Computed values

Calculations on trigonal SnSi3Ge4 in P3m1, no. 156 with PBE yield an a-axis lattice constant of 4.057 Å, a unit cell dimension c of 26.80 Å, a mass density of 4.290 g/cm^3, a mean nearest-neighbor separation of 2.464 Å, a d_min(Sn–first shell) of 2.579 Å and a longest Sn–X distance (X = first-shell neighbor) of 2.676 Å.